Relaxed structures from a DFT study of the reaction O-BCl2* + N2H4 → O-BCl(NHNH2)* + HCl (co-reactant's ligand exchange; following O-H* + BCl3 → O-BCl2* + HCl; the grafted B is bonded to one O of the surface) on α-cristobalite SiO2(101) with 4.9 single silanols per nm²

They can include metastable forms, forms that only their symmetry keeps from distorting, and reference structures, such as a clean host or a free molecule. Many lattices were held, and may come from another functional. Learned potentials proposed many of the starting structures, and made any amorphous part.

A slab (1 B, 2 Cl, 19 H, 2 N, 64 O and 32 Si atoms), relaxed in r2SCAN+rVV10 with the first 40 atoms held:
120
Lattice="12.8567 0 0 -2.0524 12.6918 0 0 0 25" pbc="T T F"
H 7.08 2.814 6
H 3.353 5.987 6
H -0.375 9.16 6
H 8.755 12.333 6
H 1.73 0.184 6.474
H 10.859 3.357 6.474
H 7.132 6.53 6.474
H 3.405 9.703 6.474
O 5.86 1.102 7.332
O 2.133 4.275 7.332
O 11.262 7.448 7.332
O 7.535 10.621 7.332
Si 6.589 2.542 7.355
Si 2.862 5.715 7.355
Si -0.866 8.888 7.355
Si 8.264 12.061 7.355
Si 2.254 0.295 7.843
O 9.267 0.518 7.774
Si 11.383 3.467 7.843
O 5.539 3.691 7.774
Si 7.656 6.64 7.843
O 1.812 6.864 7.774
Si 3.929 9.813 7.843
O 10.941 10.037 7.774
O 0 2.816 7.898
O 9.129 5.989 7.898
O 5.402 9.162 7.898
O 1.675 12.335 7.898
Si 5.232 0.017 8.345
O 2.383 1.84 8.29
Si 1.505 3.19 8.345
O 11.512 5.013 8.29
Si 10.634 6.363 8.345
O 7.785 8.186 8.29
Si 6.907 9.536 8.345
O 4.058 11.358 8.29
O 7.806 2.577 8.414
O 4.078 5.75 8.414
O 0.351 8.923 8.414
O 9.481 12.096 8.414
Si 10.776 11.24 8.841
Si 9.109 1.718 8.854
O 10.409 2.677 8.865
Si 5.378 4.893 8.855
O 6.682 5.847 8.866
Si 1.649 8.063 8.85
O 2.952 9.021 8.868
O -0.771 12.188 8.87
O 5.261 0.646 9.835
O 1.536 3.838 9.821
O 10.648 7.005 9.825
O 6.943 10.164 9.828
O 1.439 7.473 10.338
O 10.525 10.671 10.331
O 8.956 1.127 10.351
O 5.18 4.326 10.355
O 0.153 2.112 11.222
Si 4.639 0.39 11.3
Si 0.889 3.557 11.265
O 9.247 5.335 11.279
Si 10.016 6.758 11.288
O 5.511 8.512 11.285
Si 6.316 9.919 11.291
O 1.806 11.661 11.263
O -0.156 4.728 11.636
O 5.306 11.132 11.628
O 3.611 1.582 11.667
O 9.001 7.958 11.652
Si 11.092 10.828 11.83
Si 9.449 1.345 11.882
Si 5.699 4.515 11.881
Si 1.965 7.646 11.86
O -0.296 10.168 11.929
O 3.442 7.03 12.028
O 10.927 0.73 12.137
O 7.167 3.875 12.062
O 9.567 2.911 12.24
O 5.82 6.072 12.291
O 2.085 9.213 12.252
Si 1.223 10.571 12.301
O -1.605 12.38 12.277
O 5.804 0.4 12.421
Si 12.479 1.085 12.363
O 2.056 3.584 12.384
Si 8.7 4.27 12.378
O 11.211 6.782 12.378
Si 4.968 7.44 12.38
O 7.493 9.942 12.396
O 8.402 0.573 12.838
Si 3.383 2.745 12.774
O 4.663 3.723 12.845
Si -0.357 5.887 12.756
O 0.94 6.853 12.829
Si 8.808 9.091 12.802
Si 5.092 12.248 12.779
O 10.108 10.063 12.854
O -0.108 1.754 13.83
O 1.269 11.252 13.765
O 8.812 4.888 13.87
O 5.191 8.025 13.877
H 0.827 1.904 14.047
H 4.841 8.897 14.104
O 2.983 2.106 14.219
H 9.693 5.09 14.208
O -0.712 5.215 14.195
O 4.903 11.446 14.175
O 8.666 8.463 14.283
H -0.388 4.324 14.366
H 7.837 8.016 14.489
H 3.577 1.47 14.647
H -1.085 12.12 14.608
H 4.317 11.812 14.851
B 1.414 10.975 15.108
H -0.544 10.083 15.429
Cl 2.217 9.382 15.573
N -0.941 12.037 15.615
N -0.049 10.902 15.792
H 1.669 0.158 15.877
Cl 2.271 12.43 16.004
H 0.039 10.743 16.796

A slab (1 B, 2 Cl, 19 H, 2 N, 64 O and 32 Si atoms), relaxed in r2SCAN+rVV10 with the first 40 atoms held:
120
Lattice="12.8567 0 0 -2.0524 12.6918 0 0 0 25" pbc="T T F"
H 7.08 2.814 6
H 3.353 5.987 6
H -0.375 9.16 6
H 8.755 12.333 6
H 1.73 0.184 6.474
H 10.859 3.357 6.474
H 7.132 6.53 6.474
H 3.405 9.703 6.474
O 5.86 1.102 7.332
O 2.133 4.275 7.332
O 11.262 7.448 7.332
O 7.535 10.621 7.332
Si 6.589 2.542 7.355
Si 2.862 5.715 7.355
Si -0.866 8.888 7.355
Si 8.264 12.061 7.355
Si 2.254 0.295 7.843
O 9.267 0.518 7.774
Si 11.383 3.467 7.843
O 5.539 3.691 7.774
Si 7.656 6.64 7.843
O 1.812 6.864 7.774
Si 3.929 9.813 7.843
O 10.941 10.037 7.774
O 0 2.816 7.898
O 9.129 5.989 7.898
O 5.402 9.162 7.898
O 1.675 12.335 7.898
Si 5.232 0.017 8.345
O 2.383 1.84 8.29
Si 1.505 3.19 8.345
O 11.512 5.013 8.29
Si 10.634 6.363 8.345
O 7.785 8.186 8.29
Si 6.907 9.536 8.345
O 4.058 11.358 8.29
O 7.806 2.577 8.414
O 4.078 5.75 8.414
O 0.351 8.923 8.414
O 9.481 12.096 8.414
Si 1.649 8.063 8.848
Si 10.775 11.24 8.841
Si 9.109 1.718 8.855
O 10.41 2.676 8.865
Si 5.38 4.894 8.852
O 6.682 5.85 8.865
O 2.949 9.024 8.87
O -0.769 12.185 8.871
O 5.234 0.622 9.843
O 1.558 3.825 9.829
O 10.658 7.013 9.821
O 6.941 10.177 9.824
O 1.441 7.466 10.336
O 10.519 10.665 10.326
O 8.948 1.133 10.353
O 5.193 4.331 10.353
O 0.181 2.096 11.224
Si 4.661 0.419 11.335
Si 0.918 3.538 11.277
O 9.285 5.318 11.264
Si 10.036 6.75 11.286
O 5.498 8.527 11.259
Si 6.318 9.926 11.288
O 1.823 11.688 11.408
O -0.131 4.71 11.639
O 3.64 1.616 11.689
O 9.009 7.935 11.658
O 5.309 11.129 11.655
Si 11.085 10.821 11.825
Si 9.469 1.339 11.877
Si 5.731 4.538 11.869
Si 1.98 7.614 11.853
O -0.301 10.145 11.892
O 7.193 3.887 12.048
O 3.461 7.011 12.011
O 10.946 0.711 12.091
O 9.59 2.903 12.249
O 5.86 6.1 12.267
O 2.091 9.186 12.257
Si 1.201 10.518 12.305
O -1.582 12.368 12.26
O 5.866 0.456 12.4
Si 12.492 1.063 12.352
O 2.062 3.555 12.423
Si 8.728 4.266 12.373
O 11.24 6.774 12.367
Si 4.983 7.449 12.358
O 7.491 9.914 12.395
Si 3.429 2.775 12.808
O 4.686 3.783 12.843
Si -0.341 5.867 12.757
O 0.964 6.828 12.832
Si 8.813 9.072 12.804
O 10.099 10.059 12.843
Si 5.117 12.264 12.796
O 8.448 0.56 12.853
O -0.151 1.731 13.829
O 8.833 4.903 13.857
O 5.179 8.046 13.854
O 1.149 11.067 13.864
H 4.972 8.973 14.031
H 0.768 1.886 14.087
H 9.711 5.087 14.211
O -0.699 5.198 14.194
O 4.871 11.482 14.192
O 3.153 2.15 14.28
O 8.681 8.449 14.286
H -0.4 4.298 14.358
H 7.906 7.91 14.474
H 3.937 1.855 14.802
H 4.5 12.031 14.913
B 1.459 10.695 15.09
H -0.71 12.051 15.34
H 2.341 0.636 15.504
Cl 2.332 9.268 15.578
Cl 5.298 0.785 16.03
N -0.078 12.51 15.994
N 1.057 11.633 16.197
H 1.965 12.341 16.268
H 0.969 11.183 17.106

A slab (1 B, 2 Cl, 19 H, 2 N, 64 O and 32 Si atoms), relaxed in r2SCAN+rVV10 with the first 40 atoms held:
120
Lattice="12.8567 0 0 -2.0524 12.6918 0 0 0 25" pbc="T T F"
H 7.08 2.814 6
H 3.353 5.987 6
H -0.375 9.16 6
H 8.755 12.333 6
H 1.73 0.184 6.474
H 10.859 3.357 6.474
H 7.132 6.53 6.474
H 3.405 9.703 6.474
O 5.86 1.102 7.332
O 2.133 4.275 7.332
O 11.262 7.448 7.332
O 7.535 10.621 7.332
Si 6.589 2.542 7.355
Si 2.862 5.715 7.355
Si -0.866 8.888 7.355
Si 8.264 12.061 7.355
Si 2.254 0.295 7.843
O 9.267 0.518 7.774
Si 11.383 3.467 7.843
O 5.539 3.691 7.774
Si 7.656 6.64 7.843
O 1.812 6.864 7.774
Si 3.929 9.813 7.843
O 10.941 10.037 7.774
O 0 2.816 7.898
O 9.129 5.989 7.898
O 5.402 9.162 7.898
O 1.675 12.335 7.898
Si 5.232 0.017 8.345
O 2.383 1.84 8.29
Si 1.505 3.19 8.345
O 11.512 5.013 8.29
Si 10.634 6.363 8.345
O 7.785 8.186 8.29
Si 6.907 9.536 8.345
O 4.058 11.358 8.29
O 7.806 2.577 8.414
O 4.078 5.75 8.414
O 0.351 8.923 8.414
O 9.481 12.096 8.414
Si 9.104 1.719 8.85
Si 10.774 11.236 8.849
O 10.409 2.672 8.866
Si 5.381 4.895 8.851
O 6.683 5.85 8.865
Si 1.651 8.067 8.858
O 2.956 9.02 8.865
O -0.776 12.189 8.869
O 5.255 0.653 9.833
O 1.527 3.79 9.845
O 10.67 7.009 9.821
O 6.948 10.183 9.819
O 8.89 1.143 10.342
O 10.521 10.641 10.328
O 5.205 4.333 10.356
O 1.466 7.512 10.366
O 9.28 5.281 11.214
O 5.507 8.476 11.195
O 1.741 11.657 11.185
Si 4.59 0.375 11.278
O 0.068 2.15 11.312
Si 0.885 3.55 11.303
Si 10.015 6.724 11.26
Si 6.282 9.898 11.252
O -0.114 4.775 11.637
O 8.956 7.893 11.608
O 5.244 11.084 11.598
O 3.588 1.586 11.657
Si 11.041 10.8 11.85
Si 9.397 1.315 11.87
Si 5.706 4.537 11.884
Si 1.945 7.718 11.904
O -0.341 10.163 11.976
O 10.859 0.661 12.053
O 7.181 3.929 12.113
O 3.424 7.113 12.128
O 9.538 2.87 12.283
O 5.801 6.097 12.294
O 2.046 9.28 12.31
Si 1.166 10.634 12.31
O -1.68 12.359 12.257
O 5.752 0.351 12.412
Si 12.396 1.045 12.372
O 2.052 3.551 12.426
Si 8.735 4.269 12.366
O 11.176 6.768 12.385
Si 4.972 7.48 12.364
O 7.437 9.913 12.382
Si 8.74 9.026 12.749
Si 5.043 12.206 12.744
O 8.344 0.537 12.821
Si 3.407 2.738 12.785
O 4.67 3.737 12.829
Si -0.36 5.915 12.762
O 0.912 6.907 12.849
O 10.025 10.006 12.827
O 1.283 11.459 13.681
O 8.961 4.976 13.818
O 5.195 8.226 13.801
O -0.232 1.692 13.851
H 9.866 4.936 14.163
O -0.737 5.219 14.187
H 6.094 8.176 14.159
O 8.372 8.315 14.166
H 4.902 10.513 14.204
O 4.827 11.479 14.192
O 3.297 2.101 14.281
H 8.726 7.43 14.322
H -0.244 4.434 14.449
H 2.482 1.621 14.499
H -0.015 1.062 14.551
H 4.344 0.66 15.112
B 1.238 11.478 15.066
H 3.312 12.06 15.176
N 2.422 12.427 15.55
Cl -0.36 12.354 15.707
Cl 1.439 9.849 15.9
N 2.604 12.646 16.971
H 3.764 0.331 17.289
H 2.645 11.707 17.368

A slab (1 B, 2 Cl, 19 H, 2 N, 64 O and 32 Si atoms), relaxed in r2SCAN+rVV10 with the first 40 atoms held:
120
Lattice="12.8567 0 0 -2.0524 12.6918 0 0 0 25" pbc="T T F"
H 7.08 2.814 6
H 3.353 5.987 6
H -0.375 9.16 6
H 8.755 12.333 6
H 1.73 0.184 6.474
H 10.859 3.357 6.474
H 7.132 6.53 6.474
H 3.405 9.703 6.474
O 5.86 1.102 7.332
O 2.133 4.275 7.332
O 11.262 7.448 7.332
O 7.535 10.621 7.332
Si 6.589 2.542 7.355
Si 2.862 5.715 7.355
Si -0.866 8.888 7.355
Si 8.264 12.061 7.355
Si 2.254 0.295 7.843
O 9.267 0.518 7.774
Si 11.383 3.467 7.843
O 5.539 3.691 7.774
Si 7.656 6.64 7.843
O 1.812 6.864 7.774
Si 3.929 9.813 7.843
O 10.941 10.037 7.774
O 0 2.816 7.898
O 9.129 5.989 7.898
O 5.402 9.162 7.898
O 1.675 12.335 7.898
Si 5.232 0.017 8.345
O 2.383 1.84 8.29
Si 1.505 3.19 8.345
O 11.512 5.013 8.29
Si 10.634 6.363 8.345
O 7.785 8.186 8.29
Si 6.907 9.536 8.345
O 4.058 11.358 8.29
O 7.806 2.577 8.414
O 4.078 5.75 8.414
O 0.351 8.923 8.414
O 9.481 12.096 8.414
Si 9.105 1.72 8.85
Si 10.777 11.237 8.847
O 10.41 2.672 8.866
Si 5.38 4.895 8.854
O 6.683 5.849 8.866
Si 1.646 8.066 8.852
O 2.957 9.013 8.868
O -0.775 12.192 8.868
O 5.266 0.65 9.834
O 1.54 3.798 9.84
O 10.668 7.013 9.819
O 6.955 10.148 9.837
O 8.9 1.146 10.345
O 1.406 7.5 10.346
O 10.54 10.641 10.325
O 5.197 4.349 10.365
O 9.294 5.278 11.213
O 1.803 11.614 11.186
Si 4.621 0.348 11.283
O 0.094 2.141 11.291
Si 0.904 3.542 11.296
Si 10.026 6.724 11.265
O 5.533 8.463 11.268
Si 6.331 9.873 11.295
O -0.104 4.752 11.641
O 8.971 7.887 11.634
O 5.299 11.07 11.632
O 3.594 1.536 11.669
Si 11.078 10.804 11.841
Si 9.42 1.322 11.868
Si 5.701 4.524 11.896
Si 1.928 7.67 11.868
O 10.884 0.666 12.043
O 3.398 7.014 11.993
O -0.304 10.163 11.96
O 7.186 3.932 12.093
O -1.639 12.366 12.241
O 9.551 2.877 12.284
O 2.07 9.223 12.297
Si 1.212 10.593 12.304
O 5.788 0.341 12.41
Si 12.424 1.041 12.355
O 2.075 3.531 12.414
Si 8.737 4.271 12.361
O 5.761 6.072 12.367
O 11.198 6.755 12.378
Si 4.91 7.445 12.356
O 7.481 9.877 12.425
O 8.377 0.545 12.829
Si 3.415 2.7 12.785
O 4.689 3.684 12.834
Si -0.355 5.889 12.768
Si 8.808 9.014 12.796
O 10.064 10.032 12.823
Si 5.084 12.207 12.758
O 0.925 6.873 12.855
O 1.349 11.401 13.682
O -0.199 1.699 13.832
O 8.926 4.981 13.816
O 5.002 8.248 13.777
H 9.829 4.999 14.166
O -0.73 5.188 14.189
O 8.661 8.328 14.25
H 5.032 10.548 14.249
O 4.864 11.501 14.216
O 3.283 2.069 14.283
H 8.53 7.374 14.279
H -0.289 4.36 14.409
H 2.465 1.588 14.483
H 4.586 7.852 14.548
H -0.068 1.069 14.552
H 4.344 0.644 15.104
B 1.298 11.429 15.065
H 3.352 12.074 15.182
N 2.449 12.418 15.548
Cl -0.324 12.237 15.701
Cl 1.575 9.803 15.908
N 2.615 12.653 16.969
H 3.752 0.286 17.282
H 2.708 11.72 17.371

A slab (1 B, 2 Cl, 19 H, 2 N, 64 O and 32 Si atoms), relaxed in r2SCAN+rVV10 with the first 40 atoms held:
120
Lattice="12.8567 0 0 -2.0524 12.6918 0 0 0 25" pbc="T T F"
H 7.08 2.814 6
H 3.353 5.987 6
H -0.375 9.16 6
H 8.755 12.333 6
H 1.73 0.184 6.474
H 10.859 3.357 6.474
H 7.132 6.53 6.474
H 3.405 9.703 6.474
O 5.86 1.102 7.332
O 2.133 4.275 7.332
O 11.262 7.448 7.332
O 7.535 10.621 7.332
Si 6.589 2.542 7.355
Si 2.862 5.715 7.355
Si -0.866 8.888 7.355
Si 8.264 12.061 7.355
Si 2.254 0.295 7.843
O 9.267 0.518 7.774
Si 11.383 3.467 7.843
O 5.539 3.691 7.774
Si 7.656 6.64 7.843
O 1.812 6.864 7.774
Si 3.929 9.813 7.843
O 10.941 10.037 7.774
O 0 2.816 7.898
O 9.129 5.989 7.898
O 5.402 9.162 7.898
O 1.675 12.335 7.898
Si 5.232 0.017 8.345
O 2.383 1.84 8.29
Si 1.505 3.19 8.345
O 11.512 5.013 8.29
Si 10.634 6.363 8.345
O 7.785 8.186 8.29
Si 6.907 9.536 8.345
O 4.058 11.358 8.29
O 7.806 2.577 8.414
O 4.078 5.75 8.414
O 0.351 8.923 8.414
O 9.481 12.096 8.414
Si 9.102 1.718 8.848
Si 10.776 11.24 8.838
O 10.41 2.668 8.866
Si 5.381 4.895 8.851
O 6.682 5.849 8.865
Si 1.65 8.067 8.859
O 2.956 9.019 8.866
O -0.773 12.19 8.871
O 5.26 0.63 9.842
O 1.551 3.792 9.844
O 10.647 7.003 9.828
O 6.976 10.171 9.819
O 8.873 1.127 10.331
O 10.53 10.655 10.322
O 5.197 4.329 10.351
O 1.447 7.53 10.371
O 5.518 8.507 11.234
Si 4.641 0.363 11.307
O 0.107 2.134 11.286
Si 0.912 3.54 11.3
O 9.296 5.305 11.291
Si 10.037 6.743 11.3
Si 6.323 9.912 11.263
O 1.808 11.634 11.276
O -0.096 4.75 11.639
O 5.309 11.128 11.568
O 3.625 1.567 11.672
O 9.008 7.928 11.68
Si 9.412 1.303 11.845
Si 11.078 10.818 11.823
Si 5.726 4.53 11.871
Si 1.966 7.687 11.901
O 10.88 0.632 11.974
O 3.45 7.075 12.044
O -0.307 10.179 11.957
O 7.192 3.893 12.067
O 9.571 2.86 12.237
Si 12.392 1.055 12.34
O 5.823 6.087 12.285
O -1.643 12.375 12.276
O 5.804 0.363 12.435
O 2.068 3.521 12.436
Si 8.736 4.24 12.385
O 11.239 6.777 12.38
Si 4.986 7.465 12.363
O 2.059 9.238 12.372
O 7.478 9.92 12.39
Si 1.198 10.602 12.366
O 8.396 0.533 12.838
Si 3.431 2.73 12.783
O 4.69 3.735 12.826
Si -0.328 5.888 12.772
Si 8.796 9.077 12.81
O 10.08 10.07 12.847
Si 5.093 12.199 12.759
O 0.962 6.858 12.858
O 12.546 1.722 13.819
O 5.242 8.086 13.841
O 1.228 11.386 13.773
O 8.864 4.843 13.881
H 5.022 9.013 14.01
O 4.935 11.332 14.12
H 9.749 5.042 14.213
O -0.692 5.18 14.19
O 3.23 2.08 14.272
H -0.326 4.303 14.35
O 8.648 8.485 14.304
H -1.472 11.774 14.318
H 7.822 8.034 14.51
H 12.496 1.105 14.567
H 4.032 1.726 14.685
H 4.299 11.638 14.787
H 2.141 0.676 14.96
B 1.103 11.462 15.146
N -1.445 12.078 15.291
N -0.076 12.505 15.512
H -1.555 11.224 15.84
Cl 0.745 9.892 16.026
Cl 2.598 12.369 15.96
H 2.05 0.09 16.491

A slab (1 B, 2 Cl, 19 H, 2 N, 64 O and 32 Si atoms), relaxed in r2SCAN+rVV10 with the first 40 atoms held:
120
Lattice="12.8567 0 0 -2.0524 12.6918 0 0 0 25" pbc="T T F"
H 7.08 2.814 6
H 3.353 5.987 6
H -0.375 9.16 6
H 8.755 12.333 6
H 1.73 0.184 6.474
H 10.859 3.357 6.474
H 7.132 6.53 6.474
H 3.405 9.703 6.474
O 5.86 1.102 7.332
O 2.133 4.275 7.332
O 11.262 7.448 7.332
O 7.535 10.621 7.332
Si 6.589 2.542 7.355
Si 2.862 5.715 7.355
Si -0.866 8.888 7.355
Si 8.264 12.061 7.355
Si 2.254 0.294 7.843
O 9.266 0.518 7.774
Si 11.383 3.467 7.843
O 5.539 3.691 7.774
Si 7.656 6.64 7.843
O 1.812 6.864 7.774
Si 3.929 9.813 7.843
O 10.942 10.037 7.774
O 0 2.816 7.898
O 9.129 5.989 7.898
O 5.402 9.162 7.898
O 1.675 12.335 7.898
Si 5.232 0.017 8.345
O 2.383 1.84 8.29
Si 1.505 3.19 8.345
O 11.512 5.013 8.29
Si 10.634 6.363 8.345
O 7.785 8.186 8.29
Si 6.907 9.536 8.345
O 4.058 11.358 8.29
O 7.806 2.577 8.414
O 4.078 5.75 8.414
O 0.351 8.923 8.414
O 9.48 12.096 8.414
Si 9.111 1.722 8.845
Si 1.646 8.065 8.849
O 10.409 2.679 8.866
Si 5.378 4.892 8.857
O 6.68 5.85 8.866
O 2.956 9.015 8.871
Si 10.777 11.237 8.852
O -0.772 12.189 8.868
O 5.259 0.635 9.842
O 1.544 3.845 9.814
O 10.673 7.017 9.818
O 6.913 10.149 9.842
O 8.952 1.138 10.342
O 1.401 7.488 10.337
O 10.544 10.664 10.342
O 5.202 4.316 10.359
O 0.185 2.095 11.212
O 9.216 5.339 11.2
O 1.823 11.602 11.238
Si 4.626 0.346 11.299
Si 0.909 3.544 11.261
Si 10.013 6.747 11.26
O 5.52 8.488 11.334
Si 6.302 9.906 11.314
O -0.158 4.702 11.618
O 8.998 7.945 11.623
O 3.593 1.526 11.685
O 5.294 11.118 11.68
Si 9.486 1.377 11.852
Si 5.695 4.489 11.895
Si 1.924 7.621 11.859
Si 11.095 10.821 11.857
O 3.404 6.996 11.981
O -0.293 10.16 11.96
O 10.946 0.746 12.102
O 7.181 3.896 12.112
O 9.595 2.942 12.217
Si 8.724 4.296 12.346
O 5.787 6.05 12.313
O 2.062 9.169 12.323
Si 1.224 10.559 12.327
O -1.603 12.374 12.272
O 5.798 0.366 12.422
Si 12.504 1.08 12.364
O 2.089 3.591 12.361
O 11.179 6.73 12.381
Si 4.911 7.404 12.379
O 7.485 9.946 12.415
O 8.433 0.618 12.816
Si 3.374 2.701 12.786
O 4.677 3.662 12.841
Si -0.379 5.84 12.751
O 0.916 6.808 12.828
Si 8.794 9.064 12.779
O 10.076 10.046 12.843
Si 5.124 12.302 12.769
O -0.132 1.782 13.817
O 8.95 4.976 13.81
O 1.413 11.279 13.755
O 4.875 8.036 13.88
H 9.858 4.937 14.146
H 0.772 1.745 14.168
O 2.945 2.096 14.227
O -0.751 5.132 14.17
O 8.46 8.363 14.204
H -0.377 4.259 14.337
H 5.712 8.145 14.346
O 4.988 11.687 14.283
H 8.801 7.475 14.36
H 3.406 1.358 14.654
H 2.951 9.251 14.662
H 5.783 11.746 14.822
H 3.659 10.681 14.974
B 1.498 10.836 15.081
N 2.886 10.066 15.28
Cl 0.164 9.65 15.588
Cl 1.593 12.316 16.245
N 3.226 9.598 16.611
H 2.443 8.998 16.876
H 3.123 10.426 17.198

A slab (1 B, 1 Cl, 18 H, 2 N, 64 O and 32 Si atoms), relaxed in r2SCAN+rVV10 with the first 40 atoms held:
118
Lattice="12.8567 0 0 -2.0524 12.6918 0 0 0 25" pbc="T T F"
H 7.08 2.814 6
H 3.353 5.987 6
H -0.375 9.16 6
H 8.755 12.333 6
H 1.73 0.184 6.474
H 10.859 3.357 6.474
H 7.132 6.53 6.474
H 3.405 9.703 6.474
O 5.86 1.102 7.332
O 2.133 4.275 7.332
O 11.262 7.448 7.332
O 7.535 10.621 7.332
Si 6.589 2.542 7.355
Si 2.862 5.715 7.355
Si -0.866 8.888 7.355
Si 8.264 12.061 7.355
Si 2.254 0.295 7.843
O 9.267 0.518 7.774
Si 11.383 3.467 7.843
O 5.539 3.691 7.774
Si 7.656 6.64 7.843
O 1.812 6.864 7.774
Si 3.929 9.813 7.843
O 10.941 10.037 7.774
O 0 2.816 7.898
O 9.129 5.989 7.898
O 5.402 9.162 7.898
O 1.675 12.335 7.898
Si 5.232 0.017 8.345
O 2.383 1.84 8.29
Si 1.505 3.19 8.345
O 11.512 5.013 8.29
Si 10.634 6.363 8.345
O 7.785 8.186 8.29
Si 6.907 9.536 8.345
O 4.058 11.358 8.29
O 7.806 2.577 8.414
O 4.078 5.75 8.414
O 0.351 8.923 8.414
O 9.481 12.096 8.414
Si 9.113 1.724 8.843
Si 1.649 8.064 8.848
Si 10.773 11.237 8.849
O 10.409 2.684 8.861
Si 5.378 4.891 8.852
O 6.679 5.849 8.865
O 2.953 9.02 8.87
O -0.771 12.183 8.869
O 1.542 3.838 9.817
O 10.689 7.019 9.814
O 6.893 10.167 9.836
O 5.263 0.599 9.861
O 8.964 1.145 10.335
O 5.192 4.301 10.345
O 1.441 7.472 10.34
O 10.502 10.667 10.336
O 0.174 2.087 11.215
O 9.203 5.344 11.168
Si 10.01 6.744 11.244
Si 4.643 0.348 11.334
Si 0.9 3.535 11.259
O 5.476 8.519 11.299
Si 6.274 9.935 11.31
O 1.768 11.636 11.298
O -0.163 4.7 11.61
O 8.993 7.943 11.59
O 3.63 1.562 11.685
O 5.292 11.138 11.73
Si 9.456 1.396 11.857
Si 5.698 4.503 11.872
Si 1.921 7.627 11.873
O -0.352 10.144 11.932
Si 11.038 10.817 11.853
O 10.916 0.757 12.12
O 7.177 3.899 12.092
O 3.403 7.034 12.093
O 9.607 2.969 12.204
O 5.805 6.073 12.241
Si 8.718 4.308 12.322
O 2.021 9.189 12.304
Si 1.149 10.553 12.319
O -1.644 12.365 12.282
Si 12.473 1.081 12.369
O 2.075 3.588 12.365
O 11.163 6.719 12.38
Si 4.942 7.428 12.372
O 7.465 9.918 12.402
O 5.763 0.315 12.499
Si -0.39 5.833 12.744
O 8.361 0.703 12.789
Si 3.386 2.733 12.78
O 4.669 3.718 12.842
O 0.892 6.821 12.826
Si 8.766 9.037 12.762
O 10.043 10.028 12.853
Si 5.132 12.291 12.879
O -0.141 1.792 13.817
O 8.927 5.022 13.777
O 1.171 11.186 13.82
O 5.052 8.041 13.881
H 9.82 4.951 14.145
H 0.767 1.753 14.157
O 2.975 2.127 14.229
O -0.743 5.121 14.166
H 8.69 7.357 14.237
H 5.945 8.274 14.173
O 8.43 8.285 14.164
H -0.41 4.225 14.3
H 3.038 9.332 14.263
O 5.21 11.79 14.382
H 3.519 1.459 14.667
B 2.012 11.048 14.875
H 4.87 11.027 14.919
N 2.871 9.961 15.038
N 4.004 9.974 15.913
H 4.231 9.003 16.111
Cl 1.992 12.319 16.137
H 3.703 10.401 16.786

A slab (1 B, 1 Cl, 18 H, 2 N, 64 O and 32 Si atoms), relaxed in r2SCAN+rVV10 with the first 40 atoms held:
118
Lattice="12.8567 0 0 -2.0524 12.6918 0 0 0 25" pbc="T T F"
H 7.08 2.814 6
H 3.353 5.987 6
H -0.375 9.16 6
H 8.755 12.333 6
H 1.73 0.184 6.474
H 10.859 3.357 6.474
H 7.132 6.53 6.474
H 3.405 9.703 6.474
O 5.86 1.102 7.332
O 2.133 4.275 7.332
O 11.262 7.448 7.332
O 7.535 10.621 7.332
Si 6.589 2.542 7.355
Si 2.862 5.715 7.355
Si -0.866 8.888 7.355
Si 8.264 12.061 7.355
Si 2.254 0.295 7.843
O 9.267 0.518 7.774
Si 11.383 3.467 7.843
O 5.539 3.691 7.774
Si 7.656 6.64 7.843
O 1.812 6.864 7.774
Si 3.929 9.813 7.843
O 10.941 10.037 7.774
O 0 2.816 7.898
O 9.129 5.989 7.898
O 5.402 9.162 7.898
O 1.675 12.335 7.898
Si 5.232 0.017 8.345
O 2.383 1.84 8.29
Si 1.505 3.19 8.345
O 11.512 5.013 8.29
Si 10.634 6.363 8.345
O 7.785 8.186 8.29
Si 6.907 9.536 8.345
O 4.058 11.358 8.29
O 7.806 2.577 8.414
O 4.078 5.75 8.414
O 0.351 8.923 8.414
O 9.481 12.096 8.414
Si 10.773 11.239 8.847
Si 9.109 1.72 8.855
O 10.41 2.677 8.864
Si 5.378 4.893 8.855
O 6.682 5.847 8.866
Si 1.649 8.065 8.853
O 2.955 9.018 8.868
O -0.772 12.184 8.87
O 5.242 0.624 9.845
O 1.533 3.84 9.817
O 10.693 7.011 9.817
O 6.938 10.164 9.832
O 10.495 10.673 10.334
O 8.945 1.159 10.362
O 5.189 4.326 10.358
O 1.441 7.491 10.35
O 0.2 2.066 11.221
O 9.264 5.29 11.184
Si 10.029 6.716 11.248
Si 4.648 0.354 11.325
Si 0.904 3.524 11.262
O 5.525 8.479 11.257
Si 6.307 9.899 11.29
O 1.837 11.615 11.321
O -0.18 4.667 11.629
O 8.985 7.894 11.594
O 3.617 1.543 11.704
O 5.296 11.099 11.658
Si 11.069 10.81 11.837
Si 9.453 1.356 11.89
Si 5.696 4.512 11.887
Si 1.943 7.64 11.882
O -0.309 10.18 11.871
O 10.932 0.75 12.112
O 7.179 3.908 12.086
O 3.429 7.04 12.057
O 9.564 2.918 12.296
Si 8.719 4.289 12.344
O 5.809 6.071 12.302
O 2.043 9.187 12.34
O -1.641 12.348 12.31
O 5.837 0.387 12.418
Si 12.487 1.07 12.377
O 2.087 3.598 12.357
O 11.192 6.729 12.377
Si 4.956 7.441 12.371
O 7.487 9.891 12.4
Si 1.181 10.549 12.353
Si -0.369 5.829 12.74
O 8.421 0.57 12.844
Si 3.385 2.73 12.784
O 4.677 3.702 12.846
O 0.934 6.781 12.816
Si 8.794 9.01 12.752
O 10.086 9.988 12.834
Si 5.118 12.24 12.804
O -0.134 1.782 13.825
O 8.912 5.045 13.784
O 5.06 8.133 13.843
O 1.275 11.284 13.803
H 0.782 1.78 14.149
O 2.95 2.146 14.235
H 9.8 4.976 14.164
O -0.729 5.166 14.186
H 8.653 7.304 14.18
H 5.942 8.204 14.229
O 8.543 8.266 14.178
H 4.627 10.686 14.324
O 4.997 11.573 14.272
H -0.381 4.282 14.359
H -1.251 8.955 14.587
H 3.458 1.462 14.691
N -0.239 9.009 14.674
H 0.113 8.122 15.02
B 0.879 11.118 15.083
N 0.122 10.049 15.557
Cl 1.361 12.37 16.272
H -0.184 9.984 16.519
